| formula | space group | system | functional | enthalpy of formation [eV atom⁻¹] |
|---|---|---|---|---|
| Zn2NiMnGe2 | No. 115 | - | DFT-r2SCAN | -0.12 |
| VZrSbO7 | No. 64 | - | r²SCAN+rVV10 | -2.49 |
| CaN2 | Cmcm | - | DFT-r2SCAN | -0.62 |
| Ca2MoO5 | P21/c | no spin | DFT-r2SCAN | -2.81 |
| Nb2InBaN5 | No. 19 | - | DFT-r2SCAN | -0.87 |
| RuSnNi2O6 | No. 166 | - | r²SCAN+U+rVV10 | -1.13 |
| FeMn3C | No. 221 | - | DFT-r2SCAN | 0.06 |
| Cs3CoFe3O8 | P1 | - | r²SCAN+U | -1.62 |
| AlMgGeN3 | No. 122 | - | DFT-r2SCAN | -0.98 |
| Ta2Sc2N | No. 129 | - | DFT-r2SCAN | -0.82 |
| MoW2N6 | No. 141 | - | DFT-r2SCAN | -0.24 |
| Sr6Pb2NF | P4/mmm | - | r²SCAN+rVV10 | -1.30 |